Simulation summary

1. Mo2SSe2Te, substitutional O impurity at the S site in a sheet, substituted fraction x = 1/6: HISS (remark: doubtful) ionization energy 5.93 eV
2. thortveitite (scandium disilicate), substitutional vanadium impurity at the Si site, substituted fraction x = 1/8: BEEF-vdW net spin moment of the cell 0.999 μB, largest spin moment on one atom 0.905 μB
3. CsAuZnSe2 (C2/m), neutral Cs vacancy, supercell of 30 atoms: r2SCAN (remark: doubtful) net spin moment of the cell 0.332 μB, largest spin moment on one atom 0.035 μB
4. Co2Ag5Al (P4mm): EAM (force field) bulk modulus 121 GPa
5. Ti3TaCoAl5 (P4mm), neutral Al vacancy (site 5 of 5), supercell of 40 atoms: PBEsol density of states within about 0.4 eV of the Fermi level 0.774 states/eV per atom
6. Ti2RhC (R-3m), neutral Rh vacancy, 28-atom cell, from the pure elements: HSE06 (remark: doubtful: it includes the strain energy of another functional's geometry) formation energy 2.67 eV
7. Rh2PdSb (I4/mmm), neutral Pd vacancy, relative to the pure elements, supercell of 32 atoms: PBEsol formation energy 0.45 eV
8. CaSn2S5 (Pmmn), sheet, 1 layer: N12 electron affinity 4.72 eV
9. PuB12 (plutonium dodecaboride) (Fm-3m): r2SCAN (remark: doubtful: it includes the strain energy of another functional's geometry) formation energy -0.29 eV per atom
10. Ta2Co3Au2 (R-3m), (0001)-oriented surface, 19.9 Å thick film: EAM (force field) surface energy 0.70 J/m²
11. RuAsSe (P21/c), Br substituting for Se, 1 in 12: r2SCAN lattice constant a 6.130 Å, lattice constant b 6.090 Å, lattice constant c 6.183 Å, mean distance from the doped site to its 4 nearest neighbours 2.567 Å, change in volume per atom 0.813 %
12. KCd2F5 (Immm): PBEsol0 theoretical widest gap near the Fermi level 6.166 eV, theoretical gap between filled and empty levels 6.166 eV
13. MgSc2Pd3 (P-3m1), (10-10)-oriented surface, 7.9 Å thick film: r2SCAN density of states within about 0.2 eV of the Fermi level 0.664 states/eV per atom
14. Nb4O5 (P42/nmc), substitutional As impurity at the O site (site 2 of 2), substituted fraction x = 1/20: r2SCAN density of states within about 0.4 eV of the Fermi level 0.289 states/eV per atom
15. AuSn2Sb (R-3m): OFR2 (remark: doubtful: it includes the strain energy of another functional's geometry) formation energy -0.07 eV per atom
16. TiGa6 (P63/mmc): r2SCAN lattice constant a 5.552 Å, lattice constant c 8.875 Å